Calculated properties

Calculations on Ba4Ag2N (I4/mmm, No. 139) with DFT (r2SCAN) yield a ρλ figure of merit along the worst transport axis of 60.1 ×10⁻¹⁶ Ω m².